DFT results

Formula, Space group, Case, Method, Result
SnPt2S2Te4, -, sheet, MACE-MPA-0+D3(BJ) (machine-learned potential), formation energy -0.20 eV per atom
Mg7Li, P-6m2, "Ag atom occupying a Mg lattice site (Ag_Mg) (site 2 of 3), 1 in every 21 substituted", r2SCAN+rVV10, density of states within about 0.4 eV of the Fermi level 0.345 states/eV per atom